indium hafnium oxide In₂HfO₅ (space group Pnma)
functional: TASK
calculated energy difference ΔEg between the smallest direct and fundamental band gaps in TASK: 0.08 eV